DFT results

Mn3Ir2Pt10Ga [Pmm2], close pair by r²SCAN → shortest distance between the two Ir atoms 2.694 Å